At the r2SCAN+rVV10 level, a near-interfacial O_i defect in the a-HfO2/single-layer WS2 heterostructure (host a-HfO2, depth from interface 2: 3.7 Å, bonded neighbors: 2 Hf at q = 0, 4 Hf at q = -2) (remark: one site in one model; includes a wider rearrangement of the stack; the defect moves or rebonds away from this site; its depth differs with its charge; the same calculation in HSE06 missed its lab check) shows a defect level (0/-2) above the valence band edge of monolayer WS2 of 0.41 eV.
According to r²SCAN, an ordered alloy with Cd substituting for 1 of 8 In atoms in InP [#216] (cell formula In7CdP8, SG F-43m, charge 0, tensile axis [111], other σij = 0) has a dilatation at 1% applied strain in tension of 0.4 %, a dilatation at 2.5% applied strain in tension of 1.1 %, a dilatation at 5% applied strain in tension of 2.3 %, a dilatation at 7.5% applied strain in tension of 3.6 %, a dilatation at 10% applied strain in tension of 5.2 % and a dilatation at 12.5% applied strain in tension of 7.0 %.